First-principles data

## CuPSe₃ (space group C2/m)
r²SCAN+rVV10 results
elastic constant (C44): 5.6 GPa
elastic constant (C55): 5.4 GPa
elastic constant (C66): 23.8 GPa
elastic constant (C15): 3.2 GPa
elastic constant (C25): -1.7 GPa
elastic constant (C35): 0.3 GPa

## Pt₅In₃ (space group Cmmm)
r²SCAN results
resistivity times mean free path along worst axis: 30.3 ×10⁻¹⁶ Ω m²